Computed values

| crystal | space group | system | method | remark | ledge formation energy per edge repeat unit [meV] | step energy per unit length [meV/Å] |
|---|---|---|---|---|---|---|
| Ru | P6₃/mmc | [0001]-oriented step edge on the (101̄0) face, unreconstructed, terrace ending in a close pair of planes, one layer high, from the vicinal (2-1-10) surface with terraces 4.0 Å wide, lowest-energy edge termination in PBEsol, whose least coordinated atom is Ru with 7 neighbours | RPBE on rescaled PBEsol geometries | the same calculation in r2SCAN+rVV10 missed its lab check | 968 | 225.2 |
| WSi2 | - | step along [1-11] on the (110) surface, C11b structure, unreconstructed, one layer high, from the vicinal (2 1 -1) surface with terraces 5.9 Å wide, lowest-energy edge termination in PBEsol at midway chemical potentials, whose least coordinated atom is Si with 5 neighbours, stoichiometric | RPBE on rescaled PBEsol geometries | the same calculation in r2SCAN+rVV10 missed its lab check | 278 | 60.9 |